bixbyite In2O3 (space group Ia-3), Cu on In's site, charge -1, spin 1/2, on the In site with 6 O at a mean 2.19 Å, about C2 symmetry by DD-PBE0 on HSE06 geometries → total spin population on the Cu atoms 0.75 electrons, total spin population on the In atoms 0.00 electrons, total spin population on the O atoms 0.25 electrons
monoclinic hafnium oxide, Cu_{Hf} defect, -2 charge state, S = 1/2, symmetry close to C1 by PBEsol on HSE06 geometries → total spin population on the Cu atoms 0.60 electrons, total spin population on the Hf atoms 0.02 electrons, total spin population on the O atoms 0.38 electrons
wurtzite zinc oxide (space group P63mc), Cu_{Zn}-Vac_{Zn} associate, 0 charge state, S = 3/2, symmetry close to C1 by r²SCAN on HSE06 geometries (remark: another electronic state than HSE06's; sensitive to the k-mesh) → total spin population on the Cu atoms 0.90 electrons, total spin population on the O atoms 1.94 electrons, total spin population on the Zn atoms 0.16 electrons
rutile (titanium dioxide), Cu_{Ti} defect, 0 charge state, S = 3/2, symmetry close to C1 by r²SCAN on HSE06 geometries (remark: a lower, rearranged state exists) → total spin population on the Cu atoms 1.02 electrons, total spin population on the O atoms 2.01 electrons, total spin population on the Ti atoms -0.03 electrons